Computed values

| Formula | System | Functional | Remark | ΔE_seg from a bulk W interstitial site (negative = attractive) [eV] |
|---|---|---|---|---|
| H at the Σ9 (114)[1-10] symmetric tilt grain boundary in bcc W | substituting on the most compressed W site, one solute atom per 0.85 nm² | DFT-r2SCAN | this method missed its lab check; the solute relaxes over 1 Å off that site | 0.92 |